When MgIrCuGa (space group F-43m, No. 216) is calculated with HSE12s, the density of electronic states g(E) within roughly 0.2 eV on either side of the Fermi level is 0.303 states/eV per atom, the average vF is 9.769 10⁵ m/s, the G_Hill is 40.34 GPa, the E_Hill is 110.6 GPa, the C11 is 158.8 GPa and the C12 is 135.2 GPa.
We ran DFT-r2SCAN on ordered Fr3SI0.5Br0.5 (space group P-6m2, No. 187) and found that its volume per atom is 55.2 A^3/atom.
When Zr3CuGa5 (space group P-62m, No. 189) is calculated with LAK (remark: doubtful: it includes the strain energy of another functional's geometry), the formation enthalpy is -0.50 eV/atom.
We ran DFT-r2SCAN on Zr2AgIn (space group Cmmm, No. 65) and found that its formation enthalpy is -0.22 eV/atom.